Simulation summary

HISS run on interstitial Si near the interface of HfO2/SiO2 on Si(001), 2.6 Å into the amorphous SiO2 from interface 1, the upper (001) face of Si against SiO2, bonded to 2 O at charge +2, bonded to 1 O + 2 Si at charge -2 (remark: one site in one model; includes a wider rearrangement of the stack; the defect moves or rebonds away from this site; the same calculation in HSE06 missed its lab check) finished: thermodynamic transition level ε(0/-1) relative to the Si valence band maximum = 1.28 eV